Simulation summary

CdSSeSn, two-dimensional structure, +1.6% in-plane biaxial strain by DFT (PBEsol) (remark: without LO-TO splitting) → highest-frequency Γ mode without LO–TO splitting 276 cm-1
AlCu2InO4 (space group C2/m), (001) plane strained biaxially by +0.5% by DFT (PBEsol) (remark: without LO-TO splitting) → highest-frequency Γ mode without LO–TO splitting 697 cm-1
marcasite-type RuAs2 (space group Pnnm), +3% biaxial strain in the (001) plane by DFT (r2SCAN) (remark: without LO-TO splitting) → highest-frequency Γ mode without LO–TO splitting 276 cm-1
Al3As4In2Sb (space group Cm) by MACE-MPA-0 (machine-learned potential) (remark: without LO-TO splitting) → highest-frequency Γ mode without LO–TO splitting 333 cm-1
In2AlP2As (space group P3m1) by GFN1-xTB (tight binding) (remark: without LO-TO splitting) → highest-frequency Γ mode without LO–TO splitting 364 cm-1
As2PtZn (space group R3m) by PET-MAD-S 1.6 (machine-learned potential) (remark: without LO-TO splitting) → highest-frequency Γ mode without LO–TO splitting 253 cm-1
BiO6Pb2Ta (space group Amm2) by SevenNet-0 (machine-learned potential) (remark: without LO-TO splitting) → highest-frequency Γ mode without LO–TO splitting 778 cm-1
AlN6Sc5 (space group C2/m) by DFT (PBEsol) (remark: without LO-TO splitting) → highest-frequency Γ mode without LO–TO splitting 669 cm-1
Bi2O3 (space group Fd-3m) by r2SCAN+D3(BJ) (remark: without LO-TO splitting) → highest-frequency Γ mode without LO–TO splitting 631 cm-1
NbW (space group Cmmm) by SevenNet-l3i5 (machine-learned potential) (remark: without LO-TO splitting) → highest-frequency Γ mode without LO–TO splitting 182 cm-1
SnSi3 (space group P3m1) by DFT (LDA) (remark: without LO-TO splitting) → highest-frequency Γ mode without LO–TO splitting 462 cm-1
AlN6Sc4Y (space group C2/m) by SevenNet-l3i5 (machine-learned potential) (remark: without LO-TO splitting) → highest-frequency Γ mode without LO–TO splitting 677 cm-1